First-principles data

r2SCAN+rVV10//rev-vdW-DF2 gives the reaction Cu(acac)2(g) + HCOOH(g) → Cu(s) + Hacac(g) + CH3C(CH2)OH(g) + CH2CO(g) + CO2(g) (Hacac: acetylacetone (enol), acac: acetylacetonate) (remark: this method missed its lab check, putting depositions too far uphill) a reaction energy (electronic) of 1.03 eV, a ΔG at 200 °C with each gas at 1 bar of -0.66 eV, a ΔG at 300 °C with each gas at 1 bar of -0.97 eV and a ΔG at 400 °C with each gas at 1 bar of -1.29 eV.
optB86b-vdW on r2SCAN geometries predicts that Fe(Mo) in Mo3Si (Pm-3n) has a Fe magnetic moment of 1.53 μ_B.
r2SCAN gives interstitial O in amorphous In-Ga-Zn oxide (In:Ga:Zn = 10:1:1) (charge 0, as a peroxide ion, with O bonded to In at 2.17 Å, In at 2.21 Å, and O bonded to In at 2.16 Å, In at 2.24 Å) (remark: a learned potential made the glass) an O–O bond length of 1.483 Å, a wavenumber of the highest harmonic normal mode of the defect in a frozen host of 859 1/cm and an average Bader charge of those O atoms of -0.69 e.
r2SCAN+rVV10 gives initially bare Mo(211), after adsorbing 6.2 N per nm² (0.97 nm² cell) (remark: r2SCAN+rVV10's magnetism here may be an artefact) a number of back bonds broken in the simulation cell of 0.
RPBE//r2SCAN+rVV10 gives the reaction La(SCH3)2* + F* + CH3SH(g) → La(SCH3)3* + HF(g) at a top La atom (originally bonded to 9 F) on LaF3(0001) (1.33 nm² cell) (remark: not checked against measurements) a ligand uptake energy (negative = exothermic) of 1.25 eV.
PBEsol ΔSCF on HSE06 geometries predicts that a Zn atom (bonded to 1 H at 1.79 Å and 3 O at 1.90 to 2.04 Å; bonded to the added H; 1.7 Å into the amorphous InGaZnO4 from the interface) at an O vacancy with added 2 H (charge +2; 1.7 Å into the amorphous InGaZnO4 from the interface) in a stack of amorphous Al2O3 film on amorphous InGaZnO4 (remark: atoms' shifts narrowly missed their lab check; one small model of the interface) has a defect-induced shift in the Zn 2p binding energy of the same atom of 0.82 eV, a Zn 2p initial-state shift referenced to the same atom without the defect of 1.07 eV and a core-hole screening contribution to the Zn 2p shift with respect to the same atom in the absence of the defect of -0.25 eV.
HSE06 gives a Si dangling bond (backed by three Si, a model of the Pb1 centre) with added CH3 near the interface of Si4O5N2 on Si(001) (1.1 Å into the Si from interface 2) (remark: one site in one model; the site was built around H, so may be tight; a lower structure may be missing; its depth differs with its charge; not checked against measurements) an energy released on binding a free CH3 radical (positive if bound), charge 0 throughout of 1.64 eV, a CH3 dissociation energy to the free CH3 radical, Fermi level at the valence-band edge of silicon of 1.51 eV, a ΔEb (positive if bound) vs. free •CH3, EF = (E_VBM + E_CBM)/2 of Si of 1.64 eV and a CH3 binding energy vs. the free radical, positive when bound, EF at the Si CBM of 1.64 eV.
harmonic transition-state theory on RPBE//rev-vdW-DF2 gives the reaction Ni(CH2CHCH2)(Cp)* → Ni(CH2CHCH)(Cp)* + H* on Ni-terminated δ-Ni2Si(100) (axes b < a < c) precovered with 3.8 Cl per nm² (1.05 nm² cell) (remark: the barrier may be too high, as the path starts above the reactants' lowest state; the layer rearranges into a higher form than its reference, and a lower one may exist; may be too fast, as any rise to the separated fragments isn't counted) a common logarithm of the reaction probability per surface collision from the gas phase at 300 °C, layer blocking not included of -9.0.
ωB97M-V/SMD//B3LYP-D4 predicts that H3O⁺-mediated Si–O bond hydrolysis in Si(CH3)3–OH (low-k SiCOH cluster model) in aqueous solution (3 further explicit waters, etchant at 1 mol/L, direct path with no adduct) (remark: this method missed its lab check; probably too high, as the hydronium must stay beside the bond) has an electronic energy of the reactant complex relative to the isolated reactants of -34.9 kJ/mol and an electronic energy of the transition state relative to the separated reactants (Si-O forms and Si-O breaks) of 19.7 kJ/mol.
RPBE on rescaled r2SCAN geometries predicts that the pair of off-center substitutional N atoms on Ni sites in NiSi (Pnma) (MnP type structure, 96-site supercell, 2.60 Å apart, on lattice sites 2.65 Å apart, sharing no host neighbours, one N beside 3 Si, one N beside 3 Si and 1 Ni) (remark: not checked against measurements; may include binding to the vacancy beside N; the interaction reaches far, so further shells and periodic images may matter) has an E_bind (> 0 attractive, < 0 repulsive) of 1.488 eV.
r2SCAN predicts that a Zn atom (bonded to 4 O; 3.50 Å from the defect) at interstitial H (charge +1; as a hydroxyl; nearest metals Ga at 2.5 Å, In at 2.5 Å, Ga at 2.8 Å, Zn at 2.9 Å and In at 2.9 Å) in In-Ga-Zn oxide (amorphous, 2:1:3 metal atomic ratio) (remark: such values missed their lab check; a learned potential made the glass) has a C_Q(⁶⁷Zn) of -19.0 MHz and an asymmetry ηQ of the quadrupole coupling tensor of 0.65.
r2SCAN gives Li(Al) in ordered AlSb0.125As0.875 (F-43m) (an ordered alloy, on the 16e site with 4 As neighbours at a mean 2.48 Å) a nearest-neighbour Li–As distance, charge state -2 of 2.48 Å and a Li displacement from the ideal lattice site, charge state -2 of 0.04 Å.
r2SCAN gives a Zn atom (bonded to 4 O; 2.84 Å from the defect) at interstitial H (charge -1; as H on metal; nearest metals Zn at 1.6 Å, Zn at 1.7 Å, Zn at 2.8 Å, Zn at 2.8 Å and Ga at 2.9 Å) in In-Ga-Zn oxide (amorphous, 1:3:6 metal atomic ratio) (remark: not checked against measurements; a learned potential made the glass; usually not the lowest form at this charge; includes a lasting rearrangement of the glass; without the cell's charged background, about 0.2 eV higher per unit of positive charge; with the core hole its sign may differ) an initial-state contribution to the Zn 1s binding energy shift from the average over Zn atoms in the defect-free film of 0.39 eV and an initial-state zinc 1s core-electron binding energy minus that of the same atom without the defect of 0.00 eV.
r2SCAN+rVV10 gives the band of the Hf-O stretch of O bonded to three Hf and Si (one mode per cell) at the reacting site after the step O-H* + Si(nPr)Cl3 → O-Si(nPr)Cl2* + HCl on hydroxyl-terminated monoclinic HfO2(-111) with 2.3 terminal and 2.3 bridged OH per nm² (1.3 nm² cell) (remark: the product may have lower forms) an average length of the stretching bonds of 2.334 Å and a Cartesian interatomic force constant along the bond of 0.0 eV/Å².
HISS predicts that Au(Ti) in antiferrodistortive SrTiO3 (net spin 1 μB at charge 0 and 0 μB at charge -1) (remark: one charge is never the lowest (negative U); depends on the cell's size; may include a distortion of the host itself; such values missed their lab check) has a vertical PL energy, conduction band electron captured by the defect at q = 0 of 0.50 eV, a vertical optical ionization energy, electron to the conduction band, initial charge state -1 of 3.21 eV, a vertical emission energy for radiative hole capture at charge state -1 of 0.84 eV and a vertical valence-band-to-defect transition energy, initial charge 0 of 3.56 eV.
LDA + Kubo-Greenwood on PBEsol geometries predicts that randomly placed Ti atoms on Al sites in NiAl (Pm-3m) (11.8 per 100 lattice sites, or 24% of the Al sites, atoms at rest, averaged over directions) has a residual resistivity ρ0 of 75.8 uOhm cm and a specific residual resistivity of the defects ρ0/c of 6.4 μΩ cm per % of sites.
HSE06 on r2SCAN geometries gives a Zn atom (bonded to 5 O; to 4 O without the defect; 3.53 Å from the defect) at interstitial H (charge +1; as a hydroxyl; nearest metals Ga at 2.4 Å, Ga at 2.5 Å, Ga at 2.6 Å, In at 2.8 Å and Zn at 2.8 Å) in In-Ga-Zn oxide (amorphous, 2:3:1 metal atomic ratio) (remark: such values missed their lab check; a learned potential made the glass) a C_Q(⁶⁷Zn) of 10.8 MHz.
r2SCAN on HSE06 geometries gives Au(Ge) in diamond-cubic Ge (at the measured lattice, charge -2, spin 1/2, about Cs symmetry, nucleus: Ge with 3 Ge at 2.43 to 2.46 Å and 1 Au at 2.45 Å, with the most spin) (remark: sensitive to the k-mesh; rough, as it's sensitive to the k-mesh; the isotropic part lacks core polarization) an isotropic ⁷³Ge hyperfine constant of -84.8 MHz and a ⁷³Ge anisotropic hf coupling A_aniso (A∥ = A_iso + 2A_aniso) of -9.35 MHz.
r2SCAN+rVV10 on r2SCAN geometries gives one impact of a neutral 50 eV Ar atom on reconstructed clean β-Si3N4(0001) (incident at 75° from the normal, on a line that passes 1.55 Å from N 0.5 Å below the top and 1.64 Å from Si 0.9 Å below the top, slab at 0 K, at the moment of the greatest force on the projectile) (remark: not checked against measurements; one trajectory, not a mean) an E_pot relative to the resting slab plus the isolated projectile of 4.93 eV.
PBEsol predicts that perovskite-phase BaZrO3 with Hf occupying 6 of the Zr sites in 8 formula units (one quasi-random cell, stress-free, space group Pmma, pseudocubic axes a ≤ b ≤ c, single domain at 0 K and fixed strain) (remark: not checked against measurements; its symmetry isn't settled) has a dielectric constant along b between fields of ±1 MV/cm of 46.2, a ΔPb from 0 to 1 MV/cm (E ∥ b) of 4.00 μC/cm² and a Wst (1 MV/cm, E ∥ b) of 2.01 J/cm³.
HSE06 predicts that C on As's site next to Sn on In's site in CuAu-I ordered InGaAs2 (P-4m2) (an ordered alloy, in its lowest form at each charge) (remark: not checked against measurements) has a ΔEf (q = 0) at a hydrostatic volume change ΔV/V0 = -1.5% of -184 meV, a ΔEf (q = 0) at a hydrostatic volume change ΔV/V0 = +1.5% of 177 meV, an E_form(ε_biax = -2%) − E_form(ε_biax = 0), (001) plane, q = 0 of -236 meV, an E_form(ε_biax = +2%) − E_form(ε_biax = 0), (001) plane, q = 0 of 226 meV, a strain-induced shift in formation energy for the lowest-energy defect orientation, uniaxial stress along tetragonal [100], -1% strain, q = 0 of -66 meV and a strain-induced shift in formation energy for the lowest-energy defect orientation, uniaxial stress along tetragonal [100], +1% strain, q = 0 of 47 meV.
r2SCAN on r2SCAN+rVV10 geometries predicts that a free-standing (010) film of 6 cation layers cut from non-polar orthorhombic (Pbcn) Hf0.5Zr0.5O2 (indexed on a 4.9 × 5.7 × 5.2 Å cell, Hf and Zr in alternate planes, with 1 H2O taken up on each face per 26 Å² cell) (remark: not checked against measurements; it may have no barrier to the lower form; sensitive to the arrangement of H; only metastable) has a magnitude of the vacuum-level step across the film of 0.53 eV.
harmonic transition-state theory on rev-vdW-DF2 gives the reaction SiI2* → SiI* + I* on Si-terminated hexagonal MoSi2(10-11) (remark: this method missed its lab check on barriers) a log10 γ at 300 °C, γ = reaction probability per gas-surface collision of 0.0.
HISS predicts that oxygen interstitial near the heterointerface of an amorphous HfO2 film on amorphous InGa3Zn2O8 (0.7 Å into the amorphous HfO2 from interface 1, bonded to 1 O at charge +2, bonded to 2 Hf + 2 Zn at charge -2, Fermi level at the VBM of amorphous InGa3Zn2O8, against O2 molecules) (remark: one site in one model; its depth differs with its charge; not checked against measurements) has a defect formation energy in charge state +1 of -1.25 eV.